{"formula": "all-amorphous HfO₂-on-SiO₂ stack", "case": "Hf atom (bonded to 6 O at 1.94 to 2.19 Å; 0.2 Å into the amorphous HfO2 from the interface) in a stack", "xc": "DFT-HSE06", "remark": "one small model of the interface", "intrinsic-atomic-orbital (IAO) charge of Hf (ground state) [e]": 1.60}